At the DFT (PBEsol) level, trigonal AlGaNAs in P3m1, No. 156 (fixed GaAlNP cell) shows a density of electronic states g(E) within roughly 0.2 eV on either side of the Fermi level of 0.079 states/eV per atom. According to SevenNet-0 (machine-learned potential), cubic Li6NBr3 in Fm-3m, No. 225 (at 4 GPa) (remark: without LO-TO splitting) has a highest-frequency Γ mode without LO–TO splitting of 661 cm-1. At the SevenNet-l3i5 (machine-learned potential) level, hexagonal CaAgGe (calcium silver germanide) in P-62m, No. 189 (biaxially strained by +1% in the (0001) plane) shows a V/N of 22 Å³/atom. At the RPBE level, NiAuSn8 in C222 shows a calculated VBM–CBM gap of 0.0 eV.